Calculated properties

r²SCAN run on (11-20) hexagonal NbSiC2 surface (P63mc, No. 186), 6.4 Å film finished: IP = 4.2 eV
GGA-PBEsol run on (010) orthorhombic SnGeO4 surface (P21212, No. 18), 10.2 Å film finished: IP = 7.5 eV
MACE-MPA-0 (machine-learned potential) run on monoclinic Li4HfZrO6 (C2, No. 5) finished: transverse sound velocity vt of the polycrystalline aggregate = 3.515 km s⁻¹, θD^el = 533.3 K
HSE06@PBE run on orthorhombic GeSiO4 (Cmmm, No. 65), N_{O} center (next to 2 Ge and 1 Si), 1 in 16 (remark: doubtful) finished: calculated largest energy gap near the Fermi level = 2.514 eV
MACE-MPA-0 (machine-learned potential) run on cubic NiIr3 (Pm-3m, No. 221) finished: transverse sound velocity vt of the polycrystalline aggregate = 2.939 km s⁻¹, θD^el = 407.1 K
GGA-PBEsol run on pyrite-type ZnSe2, As_{Se} center, 1 in 16 finished: length of lattice vector a = 6.236 Å, average bond length at the dopant site (4 nearest neighbors) = 2.481 Å, relative change in volume per atom = -0.384 %
GGA-PBEsol run on (11-20) rhombohedral Cd2SSe surface (R3m, No. 160), 6.4 Å film (remark: doubtful: it includes the strain energy of another functional's geometry) finished: E_surf = 0.4 J/m^2
r²SCAN run on orthorhombic HfO2 (Pca21, No. 29), neutral V_{Hf} center, 24-atom cell, O-rich (remark: doubtful) finished: formation enthalpy = 5.6 eV
optB86b-vdW run on orthorhombic TiTaSi4 (F222, No. 22), Ge_{Si} center (14-fold site), 1 in 24 (remark: doubtful: it includes the strain energy of another functional's geometry) finished: ΔE_sub = 0.4 eV
AM05 run on SbAs3 (R3m) (remark: doubtful: the cell and its end members may not have kept one structure) finished: enthalpy of mixing ΔH_mix with respect to pure R-3m antimony and R-3m arsenic = 11.50 meV atom⁻¹
GGA-PBE run on monoclinic HfZrSi2 (P21/c, No. 14) (remark: doubtful: it includes the strain energy of another functional's geometry) finished: formation energy from the elements = -0.9 eV/atom
GGA-PBE run on (100) monoclinic CoNiGeSi surface (P21, No. 4), 13.7 Å film finished: N(E) within ~0.2 eV of EF = 0.546 states/eV per atom